First-principles data

Formula	Space group	Functional	Remark	Result
W₄Sm₂RaO₁₆	C2/c	DFT-HSE06	4f levels left out	theoretical Eg (direct) 5.52 eV; theoretical band gap with SOC 5.46 eV
GaZn₃AgS₅	P1	DFT-HSE06	-	theoretical Eg (direct) 2.91 eV
GaAlTeO6	P42nm	DFT-HSE06	-	theoretical Eg (direct) 3.80 eV
In₂CuAgTe₂Se₂	C2	DFT-HSE06	-	theoretical Eg (direct) 0.78 eV; theoretical band gap with SOC 0.61 eV
CaYBiSe4	P2/m	DFT-HSE06	-	theoretical Eg (direct) 2.01 eV; theoretical band gap with SOC 1.63 eV
SrGeSe2	Pmc21	DFT-HSE06	-	theoretical Eg (direct) 1.22 eV; theoretical band gap with SOC 1.10 eV; theoretical density 5.04 g/cm3; decomposition energy ΔEd (compound minus competing phases) 53 meV per atom
Ag2HgGeTe3Se	Cm	HSE06+D3	-	theoretical Eg (direct) 0.61 eV; theoretical band gap with SOC 0.41 eV; theoretical density 6.82 g/cm3; decomposition energy ΔEd (compound minus competing phases) 44 meV per atom
ZnErAsO	P4/nmm	DFT-HSE06	4f levels left out	theoretical Eg (direct) 1.75 eV